First-principles data

Formula; Case; Functional; Result
transition state in the aqueous cleavage of the Ge-Si bond of GeH2(SiH3)-SiH3 (a cluster model of SiGe) by HF with HCl; "3 further explicit waters, etchant at 1 mol/L, its parts already together, direct path with no adduct; at this point: Ge-F forms, Ge-Si breaks and 3 H transfers"; ωB97M-V/SMD//B3LYP-D4; "Wiberg index of the scissile Ge–Si bond to the leaving group 0.51; IAO atomic charge at the Ge centre 0.28 e; IAO atomic charge on the departing Si atom 0.53 e; forming-bond Ge–F Wiberg index 0.06"
the transition state in the aqueous oxidation of the Ge-Si bond of GeH(SiH3)2-SiH3 (a cluster model of SiGe) by H2O2; "3 further explicit waters, etchant at 1 mol/L, one-step oxidation; at this point: Ge-O forms, Si-O forms, Ge-Si breaks, O-O breaks and 4 H transfers"; ωB97M-V/SMD//B3LYP-D4; "Wiberg index of the scissile Ge–Si bond to the leaving group 0.61; IAO atomic charge at the Ge centre -0.21 e; IAO atomic charge on the departing Si atom 0.74 e; forming-bond Ge–O Wiberg index 0.12"
first TS in the Ge-Si bond-breaking reaction of HF2⁻(aq) with the SiGe model cluster GeH(OH)2-SiH3; "3 further explicit waters, etchant at 1 mol/L, direct path with no adduct; at this point: Ge-F forms, Ge-Si breaks and 2 H transfers"; ωB97M-V/SMD//B3LYP-D4; "Wiberg index of the scissile Ge–Si bond to the leaving group 0.12; IAO atomic charge at the Ge centre 1.49 e; IAO atomic charge on the departing Si atom -0.28 e; forming-bond Ge–F Wiberg index 0.56"
the first intermediate in the aqueous cleavage of the Ge-Si bond of GeH(GeH3)(SiH3)-SiH3 (a cluster model of SiGe) by F⁻; "3 further explicit waters, etchant at 1 mol/L, direct path with no adduct; at this point: with the bond broken and a new group on the center"; ωB97M-V/SMD//B3LYP-D4; "Wiberg index of the scissile Ge–Si bond to the leaving group 0.07; IAO atomic charge at the Ge centre 0.51 e; IAO atomic charge on the departing Si atom -0.23 e; bond order (Wiberg) of the new Ge–F linkage 0.49"
first intermediate in the aqueous cleavage of the Ge-Si bond of GeHF2-SiH3 (a cluster model of SiGe) by F⁻; "3 further explicit waters, etchant at 1 mol/L, associative path; at this point: adduct"; ωB97M-V/SMD//B3LYP-D4; "Wiberg index of the scissile Ge–Si bond to the leaving group 0.94; IAO atomic charge at the Ge centre 1.12 e; IAO atomic charge on the departing Si atom 0.41 e"
third transition state in the aqueous oxidation of the Ge-Si bond of Ge(OSiH3)3-SiH3 (a cluster model of SiGe under its native oxide) by H2O2; "3 further explicit waters, etchant at 1 mol/L, multistep oxidation; at this point: Ge-O forms, O-O breaks and H transfer"; ωB97M-V/SMD//B3LYP-D4; "Wiberg index of the scissile Ge–Si bond to the leaving group 0.18; IAO atomic charge at the Ge centre 1.00 e; IAO atomic charge on the departing Si atom 0.92 e; forming-bond Ge–O Wiberg index 0.23"
the first transition state in the aqueous oxidation of the Ge-Si bond of GeH2(SiH3)-SiH3 (a cluster model of SiGe) by HO2⁻; "6 further explicit waters, etchant at 1 mol/L, multistep oxidation; at this point: Si-O forms"; ωB97M-V/SMD//B3LYP-D4; "Wiberg index of the scissile Ge–Si bond to the leaving group 0.98; IAO atomic charge at the Ge centre 0.04 e; IAO atomic charge on the departing Si atom 0.47 e"
second transition state for cleavage of the Ge–Si bond in the SiGe cluster model Ge(SiH3)(OH)2-SiH3 by HF2⁻ in water; "2 further explicit waters, etchant at 1 mol/L, associative path; at this point: Ge-Si breaks and 2 H transfers"; ωB97M-V/SMD//B3LYP-D4; "Wiberg index of the scissile Ge–Si bond to the leaving group 0.12; IAO atomic charge at the Ge centre 1.32 e; IAO atomic charge on the departing Si atom -0.27 e"
the second transition state in the aqueous cleavage of the Ge-Si bond of Ge(OH)3-SiH3 (a cluster model of SiGe) by water; "3 further explicit waters, in pure water, associative path; at this point: Ge-Si breaks"; ωB97M-V/SMD//B3LYP-D4; "Wiberg index of the scissile Ge–Si bond to the leaving group 0.08; IAO atomic charge at the Ge centre 1.76 e; IAO atomic charge on the departing Si atom -0.29 e"
transition state in the aqueous cleavage of the Ge-Si bond of GeH2(SiH3)-SiH3 (a cluster model of SiGe) by H2F3⁻; "3 further explicit waters, etchant at 1 mol/L, direct path with no adduct; at this point: Ge-F forms, Ge-Si breaks and 2 H transfers"; ωB97M-V/SMD//B3LYP-D4; "Wiberg index of the scissile Ge–Si bond to the leaving group 0.14; IAO atomic charge at the Ge centre 0.63 e; IAO atomic charge on the departing Si atom -0.06 e; forming-bond Ge–F Wiberg index 0.51"
the intermediate in the aqueous cleavage of the Ge-Si bond of Ge(OSiH3)2(SiH3)-SiH3 (a cluster model of SiGe under its native oxide) by HF; "3 further explicit waters, etchant at 1 mol/L, associative path; at this point: adduct"; ωB97M-V/SMD//B3LYP-D4; "Wiberg index of the scissile Ge–Si bond to the leaving group 0.94; IAO atomic charge at the Ge centre 0.85 e; IAO atomic charge on the departing Si atom 0.44 e; bond order (Wiberg) of the new Ge–F linkage 0.26"